First-principles data

- Ag₃GaO₅Si in P2/c: DFT-r2SCAN formation energy from the elements -1.45 eV per atom
- Mo₂O₇Si in P2: r2SCAN+rVV10 mass per unit volume 4.55 g/cm^3, decomposition energy (negative if stable) 57 meV atom⁻¹, cohesion energy 6.03 eV per atom, Fermi-level density of states 0.15 per eV per atom
- Mn₂SbSn in Pnma: DFT-r2SCAN magnetic moment 1.73 μB per atom
- GeRh₂S₅ in P-1: r2SCAN+rVV10 mass per unit volume 5.03 g/cm^3, decomposition energy (negative if stable) 63 meV atom⁻¹, cohesion energy 4.38 eV per atom, Fermi-level density of states 0.05 per eV per atom
- Rb8Cu3Pd9S16 in P2/m: r2SCAN+rVV10 volume 23.8 Å^3/atom
- MgHfZn2 in I4/mmm: DFT-PBEsol volume 17.0 Å^3/atom
- NaCaBi in P4/nmm: DFT-r2SCAN volume 30.8 Å^3/atom
- AgAs₃Th₄ in Pm-3m: r2SCAN+rVV10 shear elastic modulus 47 GPa, Young's modulus of elasticity 122 GPa